Calculated properties

| Formula | Symmetry | Method | Result |
|---|---|---|---|
| TiCuP2 | P4/nmm | r2SCAN | mean Bader charge (Ti) 1.52 e; mean Bader charge (Cu) 0.20 e; mean Bader charge (P) -0.86 e |
| Sr-Ag-Ga compound SrAg₄Ga₂ | P4₂/mnm | r2SCAN | mean Bader charge (Sr) 1.37 e; mean Bader charge (Ag) -0.32 e; mean Bader charge (Ga) -0.04 e |
| Zr₄GaGe (zirconium gallium germanide) | I422 | r2SCAN | mean Bader charge (Zr) 0.79 e; mean Bader charge (Ga) -1.45 e; mean Bader charge (Ge) -1.70 e |
| Cl₃Cs₃I₄Pb₂ | Imm2 | r2SCAN+rVV10 | mean Bader charge (Cs) 0.86 e; mean Bader charge (Pb) 1.16 e; mean Bader charge (I) -0.66 e; mean Bader charge (Cl) -0.74 e |
| Cu₂Br₁₃ (copper bromide) | P1̄ | r2SCAN+rVV10 | mean Bader charge (Cu) 0.71 e; mean Bader charge (Br) -0.11 e |
| C₈H₅LiO₄ | P2₁/c | r2SCAN+rVV10 | mean Bader charge (Li) 0.91 e; mean Bader charge (H) 0.20 e; mean Bader charge (C) 0.41 e; mean Bader charge (O) -1.30 e |
| ordered Ba₁.₅Sr₀.₅Cu | C2/m | r2SCAN+rVV10 | mean Bader charge (Ba) 0.57 e; mean Bader charge (Sr) 0.54 e; mean Bader charge (Cu) -1.13 e |
| C₂₉H₃₂N₄O₄ | I4̄ | r2SCAN+rVV10 | mean Bader charge (C) 0.17 e; mean Bader charge (H) 0.14 e; mean Bader charge (O) -1.17 e; mean Bader charge (N) -1.24 e |
| Ba4AgIn | P4/mmm | r2SCAN | mean Bader charge (Ba) 0.79 e; mean Bader charge (Ag) -1.55 e; mean Bader charge (In) -1.60 e |
| V-W-Cr compound VW₃Cr₂ | P4/mmm | r2SCAN | mean Bader charge (V) 0.77 e; mean Bader charge (W) -0.41 e; mean Bader charge (Cr) 0.24 e |
| AgZn2 | Cmcm | r2SCAN | mean Bader charge (Ag) -0.30 e; mean Bader charge (Zn) 0.15 e |
| Ca-Rh-Zn compound CaRh₆Zn₅ | Immm | r2SCAN | mean Bader charge (Ca) 1.23 e; mean Bader charge (Rh) -0.54 e; mean Bader charge (Zn) 0.40 e |
| Mn-Rh-Zn compound MnRh₂Zn | P4/mmm | r2SCAN | mean Bader charge (Mn) 0.85 e; mean Bader charge (Rh) -0.64 e; mean Bader charge (Zn) 0.43 e |
| Ti2Nb6Mo | P-1 | r2SCAN | mean Bader charge (Ti) 0.78 e; mean Bader charge (Nb) -0.17 e; mean Bader charge (Mo) -0.55 e |
| Bi₃InTa₄O₁₆ (bismuth indium tantalum oxide) | P1 | r2SCAN | mean Bader charge (Bi) 2.05 e; mean Bader charge (In) 2.02 e; mean Bader charge (Ta) 3.03 e; mean Bader charge (O) -1.27 e |
| Hf-Pd-Al compound HfPd₄Al₅ | P4/mmm | r2SCAN | mean Bader charge (Hf) 0.64 e; mean Bader charge (Pd) -1.85 e; mean Bader charge (Al) 1.36 e |